Computed values

Ca2ScNpN4 (P2/m) by r²SCAN → mh* along b 0.61 m_e, hole effective mass at 17° from the normal to the ab plane 7.7 m_e, m* of holes at 17° from the a-axis 25 m_e
tetragonal Li6FeBr6Cl2 (I4/mmm) by r2SCAN+U → minimum Fe–Br interatomic distance 2.63 Å, minimum Li–Br interatomic distance 2.69 Å, minimum Li–Cl interatomic distance 2.69 Å
Ba3Mg7Zn4 (C2/m) by r²SCAN → N_5d(EF) of Ba in states/(eV·Ba atom) 1.03, N_3d(EF) of Zn in states/(eV·Zn atom) 0.004
orthorhombic Li2US4 (Imma) by r²SCAN → ΔE_hull 112 meV/atom, cohesive energy Ec 4.29 eV atom⁻¹, theoretical density 4.17 g/cm³, formation enthalpy with spin-orbit coupling -1.397 eV atom⁻¹